Computed values

formula  symmetry  system  theory  remark  substitution energy [eV]
Bi1 La1 Te1 Y1  R3m, No. 160  Br_Te, 1 in every 7 substituted  r²SCAN+D3(BJ)  -  0.7
Y2Co2Zn  P4/mbm  Ga substituting for Zn, 1 in 6  DFT-PBEsol  doubtful: the cells may be in different spin or electronic states, so their differences needn't come from the stated change  -0.7
K1 O4 Re1  C2/c, No. 15  Cs_K, 1 in every 4 substituted  DFT-HSE06  doubtful: it includes the strain energy of another functional's geometry  0.1
Ba2 Ge4 Ir1 Pt3  P-4m2, No. 115  Sr_Ba, 1 in every 8 substituted  r²SCAN+SOC  doubtful: it includes the strain energy of another functional's geometry  -0.3